Simulation summary

When 4H-SiC(0001), with one H on each top Si atom, after replacing 12.2 H per nm² by I (0.98 nm² cell) is calculated with r²SCAN+rVV10 (remark: a rebuilt layer, which a real surface needn't reach; on the hexagonally stacked one of this polytype's two terraces; this method missed its lab check on level shifts), the vacuum level offset between the modified and unmodified surfaces (modified minus unmodified), referenced to the bulk-like region of the slab is 0.87 eV.